[DFT-r2SCAN] matlockite-type BaHCl: frequency of the strongest IR mode = 723 cm^-1, intensity of the strongest infrared line = 2163 km/mol, sum of infrared (IR) band intensities = 3294 km/mol, highest polar LO phonon frequency = 996 cm^-1